## alpha-aluminum(III) oxide, Fe(Al), on 1 of 16 sublattice sites
DFT-r2SCAN results
remark: doubtful: two programs disagree under PBEsol
total spin magnetic moment of the cell: 5 Bohr magnetons
highest spin moment of any atom: 4.124 Bohr magnetons

## PtRu6Nb5(001) (space group Immm), 6.3 Å slab
DFT-r2SCAN results
work function φ: 4.71 eV